Formula, Space group, System, Method, Remark, Result, measured
SrBe(CO3)2, "C2, #5", -, HSE, -, "theoretical smallest direct band-gap energy E_g,dir 7.19 eV", -
Hf2InS, "P-6m2, #187", -, "phonons alone in r2SCAN, at 300 K", -, r2SCAN electron mean free path at 300 K 7.1 nm, -
ZnBe2Br6, "Pmm2, #25", -, rev-vdW-DF2, -, mean atomic volume 26 Å³/atom, -
Sr3SiO, "R-3c, #167", -, DD-RSH-CAM with spin-orbit coupling, -, theoretical difference between the lowest direct and fundamental band gaps (E_dir − E_g) in DD-RSH-CAM 0.00 eV, -
CeNiAl, "P-62m, #189", -, r²SCAN, -, net spin moment 0.0 μB/atom, -
TlFeS2, "I-4m2, #119", -, r2SCAN+rVV10, -, DOS effective mass of electrons m_de 1.78 m0; electron effective mass in the lightest direction 1.17 m0; electron effective mass in the heaviest direction 7.38 m0; energy separation to the next conduction band at the CBM 0.21 eV; DOS effective mass m_d* for holes 2.81 m0; hole effective mass in the lightest direction 0.76 m0, -
CaCo2Si2, "I4/mmm, #139", -, r²SCAN, -, maximum zone-center phonon frequency without the nonanalytic correction 403 cm-1; wavenumber of the softest optical phonon 217 cm-1; frequency ω for in-phase motion of calcium and its periodic copies 202 cm-1, -
SnGe2S3, "P3m1, #156", -, HSE, -, theoretical band gap 1.4 eV, -
Cs2GeBrCl3, "Cm, #8", -, HSE, -, "theoretical smallest direct band-gap energy E_g,dir 2.88 eV", -
zircon-type ScVO4, I41/amd, -, r²SCAN, -, static dielectric constant κ 18, -
skutterudite IrAs3, -, -, r²SCAN, -, net spin moment 0.0 μB/atom, -
Rb2GeS3, "C2/m, #12", temperature: 300, r²SCAN, -, "4-phonon to total scattering rate ratio for heat-carrying modes (phonon BTE, r2SCAN, 300 K) 27 %; phonon MFP at 50% of cumulative κ_L at 300 K from the Boltzmann transport equation with r2SCAN 5.9 nm", -
SiO(SO4), "C2/c, #15", -, "r2SCAN, of the electrons alone, at long wavelengths", -, birefringence magnitude 0.069; refractive index n 1.687, -
CsSbF6, R-3, -, r²SCAN, without LO-TO splitting, top zone-centre optical mode 636 cm-1, -
Na2Th2P3F, R3m, -, GW (G₀W₀@r2SCAN), -, theoretical band gap 1.7 eV, -
Na2Pb2O5, "Cmcm, #63", -, r²SCAN, -, mean atomic volume 14 Å³/atom, -
Hg3O2Cl2, "P2_1/c, #14", -, r2SCAN+rVV10, -, net spin moment 0.0 μB/atom, -
ThHfO4, "C2/c, #15", -, "an independent-particle absorption spectrum (r2SCAN, shifted to HSE06's gap)", -, linear absorption coefficient at a wavelength of 589 nm 0.00 per μm; birefringence (λ = 589 nm) 0.041; theoretical offset of the absorption edge above E_g 0.13 eV, -
Th2SiP6O21, "P2_1, #4", -, "PET-MAD, harmonic, on a structure that the potential relaxed and DFT didn't", -, "lowest phonon frequency at cell-doubling wavevectors from a machine-learning potential (negative if imaginary) 23 cm-1; frequency of the most unstable phonon mode with a machine-learned interatomic potential (negative, or 0 if all modes are stable) 0 cm-1; MLIP maximum phonon frequency 1251 cm-1; average phonon frequency from a machine-learning interatomic potential 504 cm-1; MLIP ratio of the top to the bottom of the first phonon gap (1 if gapless) 1.02; zero-point energy from a machine-learned potential 93.8 meV/atom", -
Be7NbO9F, "P2_1, #4", non-spin-polarized, r²SCAN, -, mean atomic volume 8 Å³/atom, -
SrPoO3, "R3c, #161", -, "a calculation of effective masses (r2SCAN on HSE06's structure, without spin-orbit coupling)", -, ⟨m_h*⟩ (r²SCAN) 0.35 m0; DOS effective mass of electrons m_de 3.83 m0; electron effective mass in the lightest direction 0.61 m0; electron effective mass in the heaviest direction 0.90 m0; energy separation to the next conduction band at the CBM 0.15 eV; DOS effective mass m_d* for holes 0.34 m0, -
K2PdH4, "I4/mmm, #139", -, HSE, -, theoretical band gap 3.9 eV, -
wurtzite CdO, -, -, HSE, -, "theoretical smallest direct band-gap energy E_g,dir 1.10 eV; mass per unit volume 6.54 g/cm³; energy relative to competing phases 15 meV/atom", "CdO (cubic, Fm-3m): density = 8150 kg/m³ (298 K); CdO (rocksalt, Fm-3m): smallest direct gap = 2.35 eV (direct optical gap)"
Cs3Rb2ThP3, "C2/m, #12", -, HSE, -, theoretical band gap 1.7 eV, -